Simulation summary

formula	case	functional	remark	result
Q³ α-cristobalite SiO$_2$(101) surface (4.9 SiOH nm⁻²)	band of the skeletal bend at C bonded to O and Ru (mixed with the skeletal bend at Ru bonded to seven C and O; skeletal bend at CH bonded to two C and Ru; the highest in wavenumber of 3 such; 2 modes per cell) at the reacting site before the step O-Ru(C5H5)(CO)2* + H2O → O-Ru(OH)(CO)2* + CpH (earlier: RuCpEt(CO)2 binds at O-H and loses Et as C2H6), 1.6 nm² supercell	r2SCAN+rVV10	such values missed their lab check in r2SCAN+rVV10	harmonic wave number of the lowest-energy mode in the band 579 cm⁻¹; position of the band's highest-lying mode in the harmonic approximation 594 cm⁻¹
surface-hydroxylated m-HfO$_2$(001) (7.6 OH_br/nm²)	F atom (bonded to Si, and to Hf of the surface) of intact adsorbed SiF4, adsorbed at an areal density of 0.95/nm²	HSE06 ΔSCF on r2SCAN+rVV10 geometries	its lab check passed, but had no case like this	F 1s binding energy (referenced to the vacuum level of the adsorbate-free surface, calibrated to one measured line) 690.63 eV